HSE06 hybrid DFT gives a tetragonal FePt4Ni3(100) slab in I4/mmm (3.8 Å thick) (remark: doubtful) a spin polarization near E_F of -54.44 %.
r²SCAN+SOC predicts that a monoclinic RuBiAs(010) slab in P21/c (12.9 Å thick) has a theoretical VBM–CBM gap of 0.00 eV.
r²SCAN+rVV10+SOC predicts that tetragonal BaAg3Sn in I4mm has a N(E) within ~0.2 eV of E_F of 0.391 states/eV per atom.
PET-OMAD-S (machine-learned potential) predicts that Zr3ZnP in Cmcm has a V/N of 19.5 Å³ per atom.